Calculated properties

compound & symmetry & case & functional & remark & result \\
\hline
Co-Ni-Al compound CoNi$_2$Al$_2$ & - & (001) thin film, ~7 Å thick, indexed on the ordered crystal's axes, outermost Ni replaced by Ag & HSE12s & doubtful & work function Φ 4.41 eV \\
Ru-Pd-Ga compound RuPdGa$_2$ & Fm$\bar{3}$m & neutral gallium on the palladium site, 32 atoms/cell & vdW-DF & - & density of states within about 0.4 eV of the Fermi energy 0.507 states/eV per atom \\
NaBa$_2$O$_6$At & Fm$\bar{3}$m & - & DFT (PBEsol) & - & V/N 15.1 Å³ per atom \\
Mg-Pt-Al compound MgPt$_2$Al & I4/mmm & silver dopant on a magnesium site, substitution level 1/8 & DFT (r2SCAN) & - & density of states within about 0.4 eV of the Fermi energy 0.245 states/eV per atom \\
NbSnS$_2$Se$_2$ & P$\bar{3}$m1 & antimony dopant on a tin site, substitution level 1/4 & SCAN+rVV10 & doubtful: it includes the strain energy of another functional's geometry & substitutional energy 1.19 eV \\
Ni-Cu-Al compound NiCu$_3$Al$_3$ & R3m & (11$\bar{2}$0) surface plane, 6.7-Å-thick slab & hybrid DFT (HSE06) & - & work function Φ 4.44 eV \\
Cs$_2$Hg$_3$I$_8$ (cesium mercury iodide) & Cm & neutral iodine vacancy defect (site 2 of 5), 26 atoms/cell & r²SCAN0 & doubtful & computed widest DOS gap near the Fermi level E$_F$ 1.955 eV \\
ordered SnAs$_{0.8}$P$_{0.2}$ & I4/mmm & (110) surface plane, 11.3-Å-thick slab & hybrid DFT (HSE06) & doubtful & work function Φ 4.56 eV \\